Computed values

A Ga atom (bonded to 4 O; 2.91 Å from the defect) at an O vacancy holding two H (charge 0; as two H on metals; the missing O was bonded to 3 In and 1 Ga; nearest metals Ga at 1.9 Å, In at 2.2 Å, In at 2.3 Å, In at 2.5 Å and In at 3.4 Å) in a-In-Ga-O (cation ratio In:Ga = 2:1) was studied in r²SCAN (remark: not checked against measurements; a learned potential made the glass; with the core hole its sign may differ), where its initial-state Ga 1s binding-energy shift (relative to its element's mean in the defect-free film) equals 0.30 eV and its initial-state Ga 1s binding-energy shift (relative to the same atom without the defect) equals 0.04 eV.
Within r²SCAN+rVV10, a stack of α-In2Se3-type In2S3 (fourfold side up), α-In2Se3-type In2S3 (fourfold side down) and α-In2Se3-type In2S3 (fourfold side down) (bottom to top) in AcBbA BaAcB AbBcA stacking (stacking listed bottom to top, anions in uppercase) (remark: not checked against measurements; rough, as the gap is nearly or fully closed) is found to have a valence band maximum relative to the vacuum above (at 0.25 of the way from Γ to M) of -7.410 eV, a share of the valence band maximum on layer 1 from the bottom of 0.00 %, a share of the valence band maximum on layer 2 from the bottom of 0.00 %, a share of the valence band maximum on layer 3 from the bottom of 100 %, a conduction band minimum relative to the vacuum above (at Γ) of -7.374 eV and a share of the conduction band minimum on layer 1 from the bottom of 45 %.
lithium tantalate (LiTaO3) (R3c) (LiNbO3-type crystal, [1-100] shear loading on (0001), cell otherwise free to relax) was studied in RPBE (remark: the same calculation in r2SCAN missed its lab check), where its ideal shear strength (first peak of the true stress) equals 4.19 GPa.
Within r²SCAN, an interstitial nitrogen atom adjacent to hafnium-site niobium (N(i)–Nb(Hf)) in monoclinic hafnium oxide (P21/c) (charge +4, C1 symmetry, atom: the defect's N, with 3 O, 1 Nb and 2 Hf as neighbours) is found to have a single-atom (Einstein) wavenumber (stiffest axis, with all other atoms held) of 895 cm-1, a single-atom (Einstein) wavenumber (middle axis, with all other atoms held) of 729 cm-1 and a single-atom (Einstein) wavenumber (softest axis, with all other atoms held) of 660 cm-1.